[Stillinger-Weber (force field)] ordered Zn0.25Cd0.75S0.25Se0.5Te0.25 in Cm, [010] axis strained uniaxially by +2%: volume per atom = 27.2 Å3/atom